DFT results

Within DFT-r2SCAN, a substitutional yttrium impurity at the lanthanum site in LaNi2Al3 in P6/mmm, hexagonal (on 1 of 9 sublattice sites) is found to have a density of states within about 0.4 eV of the Fermi energy of 0.614 states/eV per atom. Ag6Al in R-3, rhombohedral was studied in DFT-PBEsol, where its E_f equals -0.1 eV/atom. TaRhAl2 in P4/mmm, tetragonal was studied in PET-MAD-S 1.6 (machine-learned potential), where its single-crystal elastic constant C44 equals 124.2 GPa, its Poisson's ratio (Voigt–Reuss–Hill average) equals 0.286, its longitudinal sound velocity vl (polycrystalline) equals 5.583 km/s, its isotropic aggregate VS equals 3.056 km/s and its elastic Debye temperature θD equals 412.7 K. Pt5ZnAs in P4/mmm, tetragonal was studied in r2SCAN+rVV10, where its density of states within about 0.4 eV of the Fermi energy equals 0.428 states/eV per atom.